DFT results

- C$_7$H$_{19}$Cl$_2$N$_3$OPtS [#9]: r2SCAN+rVV10 C 2p orbital occupancy per atom 3.0, centre of gravity of the occupied C 2p states with respect to the top of the valence band -5.57 eV, O 2p orbital occupancy per atom 4.8, centre of gravity of the occupied O 2p states with respect to the top of the valence band -3.63 eV, S 3p orbital occupancy per atom 2.4, centre of gravity of the occupied S 3p states with respect to the top of the valence band -6.76 eV
- MgFeSnO4 [Imma]: r2SCAN+U O 2p orbital occupancy per atom 5.2, centre of gravity of the occupied O 2p states with respect to the top of the valence band -4.23 eV
- Zr3Rh [Cmcm]: r2SCAN Zr 4d orbital occupancy per atom 3.0, centre of gravity of the occupied Zr 4d states with respect to the Fermi energy -1.60 eV, Rh 4d orbital occupancy per atom 8.3, centre of gravity of the occupied Rh 4d states with respect to the Fermi energy -3.18 eV
- Sn4Se3S [Pm]: r2SCAN+rVV10 Sn 5s orbital occupancy per atom 1.8, centre of gravity of the occupied Sn 5s states with respect to the top of the valence band -5.90 eV, Sn 5p orbital occupancy per atom 1.8, Se 4p orbital occupancy per atom 4.5, centre of gravity of the occupied Se 4p states with respect to the top of the valence band -2.96 eV, S 3p orbital occupancy per atom 4.6